HSE06 predicts that InCoSc3 [P6_3/mmc] has a DOS within ~0.4 eV of EF of 0.588 states/eV per atom.
r²SCAN predicts that Pt4Ta3 (110) [I4/mmm] (9.5 Å film) has a work function Φ of 4.8 eV.
BEEF-vdW predicts that Ru4NiAl5 [P4/mmm] (remark: doubtful: it includes the strain energy of another functional's geometry) has an enthalpy of formation of -0.7 eV per atom.
r2SCAN+rVV10 gives a neutral Ti(Cu) center in CuTiO3 (copper titanate) [P-1] (30-atom cell) a computed largest Eg near the Fermi energy of 0.640 eV and a computed E_gap (HOMO-LUMO) of 0.000 eV.
r2SCAN+D4+SOC predicts that a nanosheet of CuC3NH4I [P-1] (2 layers) has an EA of 3.4 eV.
TPSS gives ZrHf3S2Se6 [Pm] a directionally averaged hole effective mass (harmonic mean) of 0.274 m_e.
r2SCAN+SOC predicts that InPd3 (311) [Pm-3m] (3.6 Å film) (remark: doubtful: it includes the strain energy of another functional's geometry) has an E_surf of 1.6 J/m^2.
optPBE-vdW predicts that Ta8Cd2C4AsP [Imm2] (remark: doubtful: it includes the strain energy of another functional's geometry) has a mixing energy relative to Ta4CdC2As and Ta4CdC2P in the P-6m2 structure of 3.942 meV per atom.
PBEsol gives PtTa8 (001) [Fmmm] (6.8 Å film) a work function Φ of 4.8 eV.
rVV10 gives Sn3ZrS6Se2 [P3m1] a computed largest Eg near the Fermi energy of 0.356 eV and a computed E_gap (HOMO-LUMO) of 0.356 eV.
GAM predicts that Si substituting for Al in Nb6PtAl [Pm-3] (1 in 4) has a DOS within ~0.4 eV of EF of 1.175 states/eV per atom.
HISS gives a neutral Vac(Se) center (site 3 of 3) in VW3S5Se3 [P3m1] (36-atom cell) a total magnetic moment per cell of 3.046 μ_B and a largest atomic spin magnetic moment of 1.199 μ_B.